Calculated properties

Within HSE06 hybrid DFT, Sc4Y4As4BiSb3 (R3m, No. 160) is found to have a formation enthalpy of -1.4 eV atom⁻¹.
Within r²SCAN+SOC, a two-dimensional crystal of TaS2 (tantalum(IV) sulfide) is found to have a mean density of states in a window of roughly ±0.4 eV centred on EF of 0.474 states/eV per atom.
Within MS0, a Pb_Si center (9-fold site) in Pt2Si (diplatinum silicide) (P31m, No. 157) (1 in 9) is found to have a mean density of states in a window of roughly ±0.4 eV centred on EF of 0.188 states/eV per atom.
Within vdW-DF-cx, InSiTe3 (P-31m) is found to have a formation enthalpy of -0.2 eV atom⁻¹.
Within HSE06+D3, a two-dimensional crystal of NiO2 (nickel dioxide) (P6_3mc, No. 186) (4 layers) is found to have a valence band maximum below the vacuum level of 9.6 eV.
Ti6CrGa5 (Immm, No. 71) was studied in r2SCAN meta-GGA, where its volume equals 15 Å3/atom.
A (100) surface slab of TaWO4 (about 8 Å thick ({001} on the underlying tetragonal axes), with Ru for the outermost Ta) was studied in DFT (PBEsol), where its largest local spin magnetic moment μ_spin equals 0.098 μB.
Y4PtCu3 (Pmm2, No. 25) was studied in r²SCAN+rVV10, where its volume equals 21 Å3/atom.
The (111) surface of Sc2Ni6B (Fm-3m) (13.0 Å film) was studied in DFT-LDA (remark: doubtful: it includes the strain energy of another functional's geometry), where its surface energy σ equals 2.0 J/m2.
Within DFT-LDA, Fe3SnC (Pm-3m) is found to have a mean density of states in a window of roughly ±0.4 eV centred on EF of 1.168 states/eV per atom.
The (1 1 0) face of Be2SeTe (I-42d, No. 122) (11.4 Å film) was studied in WC, where its valence band maximum below the vacuum level equals 5.7 eV.
Within BLYP, Ca2Pd3Ag (R-3m, No. 166) is found to have a mean density of states in a window of roughly ±0.4 eV centred on EF of 0.393 states/eV per atom.
Within SOGGA, a (100) surface slab of Hf4TiC5 (about 7 Å thick ({310} on the underlying cubic axes), with Ge for the outermost C) is found to have a mean density of states in a window of roughly ±0.2 eV centred on EF of 0.386 states/eV per atom.
A (110) surface slab of ZrRhCuIn (about 9 Å thick) was studied in HSE12+SOC, where its mean density of states in a window of roughly ±0.2 eV centred on EF equals 0.410 states/eV per atom.
Mg2HgZn2Se5 (R3m) was studied in HSE06 hybrid DFT, where its computed band gap Eg equals 1.5 eV.
The (0 1 0) face of ZrMo3C2N2 (C2/m, No. 12) (4.4 Å film) was studied in HSE06 hybrid DFT (remark: doubtful: it includes the strain energy of another functional's geometry), where its surface energy σ equals 2.8 J/m2.
Within r²SCAN+D3(BJ), the (010) surface of AgZnGaS3 (Cm) (7.6 Å film) (remark: doubtful: it includes the strain energy of another functional's geometry) is found to have a surface energy σ of 0.6 J/m2.
Pt8GaCu7 (C2/m) (close pair) was studied in r2SCAN meta-GGA, where its shortest Ga–Ga distance equals 3.013 angstrom.
Within r2SCAN meta-GGA, a neutral Cu interstitial in HfZrO4 (I41md) (24-atom cell) is found to have a computed largest energy gap near the Fermi level of 2.469 eV and a computed energy gap between occupied and unoccupied states of 0.372 eV.
Within DFT (PBEsol), a neutral Ru vacancy (site 4 of 4) in Ti3Ru8Al5 (I4mm) (32-atom cell, from the pure elements) is found to have an E_form of 2.0 eV.
Ag4Hg2Sn2Se3S5 (P1) was studied in r2SCAN meta-GGA, where its density equals 5.865 g/cm³, its average distance from each atom to its closest neighbor equals 2.493 angstrom, its length of lattice vector a equals 6.899 angstrom, its b-axis lattice constant equals 7.303 angstrom, its lattice constant c equals 8.245 angstrom and its mean interatomic distance between selenium and its 4 nearest neighbouring atoms equals 2.645 angstrom.
A neutral V_F center (site 5 of 6) in BaBi2F12 (P-1, No. 2) (30-atom cell) was studied in r²SCAN+D3(BJ) (remark: doubtful: a label or description may not fit the structure that was computed), where its average outward displacement of the defect's nearest neighbors equals 0.193 angstrom.
Within PBEsol+SOC, YB6 (yttrium hexaboride) (Pm-3m, No. 221) is found to have a mean density of states in a window of roughly ±0.4 eV centred on EF of 0.119 states/eV per atom.
Within DFT-LDA, Pb substituting for Si in Y5Si3 (P63/mcm) (1 in 12) is found to have a mean density of states in a window of roughly ±0.4 eV centred on EF of 0.676 states/eV per atom.
Within r²SCAN+SOC, an I_S center (site 1 of 2) in Sc8As3SeS4 (R-3m, No. 166) (1 in 8) is found to have a mean density of states in a window of roughly ±0.4 eV centred on EF of 0.464 states/eV per atom.
A Ga_Nb center in NbIr (P4/mmm, No. 123) (1 in 16) was studied in rev-vdW-DF2, where its mean density of states in a window of roughly ±0.4 eV centred on EF equals 0.806 states/eV per atom.
Within r2SCAN meta-GGA, a neutral Sc_Pd center in Sc2Pd2Sn (R-3m, No. 166) (35-atom cell) is found to have a mean density of states in a window of roughly ±0.4 eV centred on EF of 0.461 states/eV per atom.
Within r²SCAN+SOC, HfTiV2N4 (R3m, No. 160) is found to have a computed band gap Eg of 0.0 eV.
Within r2SCAN meta-GGA, a F_P center (5-fold site) in MoP2 (molybdenum diphosphide) (Cmc2_1, No. 36) (1 in 24) is found to have a ΔE_sub of 0.7 eV.
Within r²SCAN+SOC, Zr8OsRu (P-1, No. 2) (remark: doubtful: it includes the strain energy of another functional's geometry) is found to have an E_mix (ref. Zr4Ru and Zr4Os, both I4/m) of -0.850 meV/atom.
I substituting for S (site 2 of 2) in BaLaMn2S5 (P4/mmm) (1 in 20) was studied in r2SCAN meta-GGA (remark: not the ground state), where its DOS spin polarization near EF equals 99.07 %, its net spin magnetisation per cell equals 37 μB and its largest local spin magnetic moment μ_spin equals 4.194 μB.
Within r2SCAN meta-GGA, the (1 0 0) face of Mg4ZnIn5 (P-1, No. 2) (10.1 Å film) is found to have a surface energy σ of 0.6 J/m2.